Simulation summary

PBEsol at r²SCAN's lattice gives a vacancy of O next to interstitial H in theta-Al2O3 (C2/m) (charge -1, at a 3-fold site of O, Cs symmetry) a mean separation of the defect's hydrogen atom from 2 neighbouring aluminum atoms of 1.614 Å.